Computed values

crystal	space group	method	bulk modulus [GPa]
Sn3Au2Ba3	Cmcm	r2SCAN	37
TlSeS	C2	r2SCAN+rVV10	25
Nb3TeI7	R3m	r2SCAN+rVV10	28
In2Ir2Sr	I4/mmm	r2SCAN+rVV10	112